* coherent, periodic multilayer of rock-salt-type MgO and ZnO with layers parallel to (001), alternating 2 and 1 cation layers, zero stress, space group I4/mmm, pseudocubic axes with a ≤ b: PBEsol on r²SCAN+rVV10 geometries (remark: this method missed its lab check) optical permittivity along a 3.85, optical permittivity along b 3.85, optical permittivity along c 3.75
* layered Ruddlesden-Popper perovskite Sr4Hf3O10, (001) film, +2% epitaxial strain, P21/c phase, ideal RP cell axes, a ≤ b: GGA-PBEsol (remark: the same calculation in PBEsol on the r2SCAN+rVV10 structure missed its lab check; the Ruddlesden-Popper cell can't hold tilts that may lower it) optical permittivity along a 4.27, optical permittivity along b 4.27, optical permittivity along c 4.23
* defective BaZrO3 in the perovskite structure with 1 O vacancy and 2 Zr-site Al per 8 f.u., lowest-energy arrangement found, fully relaxed cell, space group Amm2, pseudocubic a ≤ b ≤ c: LDA (remark: the same calculation in PBEsol on the r2SCAN+rVV10 structure missed its lab check) optical permittivity along a 4.72, optical permittivity along b 4.72, optical permittivity along c 4.72
* perovskite-type BaZrO3 in which lanthanum replaces 1 of the barium atoms and nitrogen replaces 1 of the oxygen atoms in 8 formula units, zero-stress geometry in C2, lowest-energy atomic arrangement found, axes chosen so that a_pc ≤ b_pc ≤ c_pc: PBEsol on r²SCAN+rVV10 geometries (remark: this method missed its lab check) optical permittivity along a 5.10, optical permittivity along b 5.10, optical permittivity along c 5.29
* perovskite SrZrO3 with 1 Bi and 1 Na both substituting for Sr per 8 formula units, zero-stress geometry in P1, lowest-energy atomic arrangement found, axes chosen so that a_pc ≤ b_pc ≤ c_pc: PBEsol on r²SCAN+rVV10 geometries (remark: this method missed its lab check; functionals give different space groups) optical permittivity along a 4.88, optical permittivity along b 4.82, optical permittivity along c 4.79
* (Ga + Mo)-doped rutile TiO2 (16-f.u. cell, Ti sites substituted with 2 Ga and 1 Mo), energetically most favorable arrangement found, stress-free monoclinic cell (Cm), referred to ideal rutile axes with a ≤ b: GGA-PBEsol (remark: the same calculation in PBEsol on the r2SCAN+rVV10 structure missed its lab check) optical permittivity along a 6.88, optical permittivity along b 6.88, optical permittivity along c 8.18
* perovskite SrHfO3 with 1 La and 1 Li both substituting for Sr per 8 formula units, configuration: lowest-energy found, stress: none, space group: Pm, axes: pseudocubic (a ≤ b ≤ c): GGA-PBEsol (remark: the same calculation in PBEsol on the r2SCAN+rVV10 structure missed its lab check) optical permittivity along a 4.47, optical permittivity along b 4.44, optical permittivity along c 4.45
* anatase cell of 12 TiO2 units with 4 of its Ti sites occupied by P and 1 left vacant, stress-free P1 structure, lowest-energy arrangement identified, parent anatase axes, a ≤ b: PBEsol on r²SCAN+rVV10 geometries (remark: this method missed its lab check; the anatase cell is partly reconstructed) optical permittivity along a 4.83, optical permittivity along b 4.82, optical permittivity along c 4.58